First-principles data

When PdCaF₆ (Fm3̄m) is calculated with DFT (r2SCAN) (remark: without LO-TO splitting), the highest Γ-point phonon frequency is 635 cm⁻¹.